Calculated properties

crystal; symmetry; functional; energy width ΔE of the hyperbolic window [eV]; average interband dielectric loss factor ε″ over the 800–2500 nm band
tetragonal Sr2PdAu3Ga4; P-4m2, No. 115; r2SCAN meta-GGA; 0.00; 44
monoclinic Ca4AlP; P2/c, No. 13; r2SCAN meta-GGA; 0.00; 15
VRu2Rh8; C2/m; r2SCAN meta-GGA; 0.00; 125
Ba2Pd4Al3; Cmce; r2SCAN meta-GGA; 0.00; 38